First-principles data

Formula & System & Theory & Remark & Transition-state energy relative to the separated reactants [eV] & Activation energy E$_{a}$ referenced to the adsorbed state [eV] & Transition-state destabilization by the inhibitor (positive if raised), inhibited minus uninhibited surface at their respective best sites [eV] & ΔE$_{r}$ for forming the adsorbed products from the non-interacting reactants [eV] & Reaction energy to the fully separated products, referenced to the separated reactants [eV] \\
\hline
amorphous SiO$_{2}$ film surface with an areal OH density of 4.1/nm² & reaction O-H* + Ru(dmpd)2 → O-Ru(dmpd)* + Hdmpd (Ru(dmpd)2 = bis(2,4-dimethylpentadienyl)ruthenium) at a full inhibitor layer of bis(dimethylamino)dimethylsilane (bound by SiMe2(NMe2)2 + H* → SiC4H12N* + C2H7N; 2.1 per nm²), less one molecule per cell,, 1.45 nm² surface unit cell & optB88-vdW//r²SCAN+rVV10 & not checked against measurements; one patch of a glass that a learned potential made; the reference layer relaxed to a lower form; the slab has a lower form & 0.21 & 1.29 & 0.48 & -0.81 & 0.78 \\